[DFT-PBEsol] rhombohedral SnCo₂Fe₂ (space group R-3m): lowest optical phonon frequency at Γ (imaginary shown as negative) = 171.9 1/cm